Simulation summary

DD-PBE0 on HSE06 geometries predicts that the Ti-C pair (Ti_Zr–C_O) in monoclinic zirconium oxide (P2_1/c, no. 14) (charge -1, spin 1/2, on the O site with 4 Zr at a mean 2.21 Å, about C1 symmetry, nucleus: Zr with 6 O at 2.04 to 2.32 Å and 1 C at 2.26 Å, 2.26 Å from the atom with the most spin) (remark: hardly checked against measurements for such a metal; this charge is never the stable one; the isotropic part lacks core polarization) has a b(⁹¹Zr) (axial hf coupling, A∥ = a + 2b) of -5.38 MHz.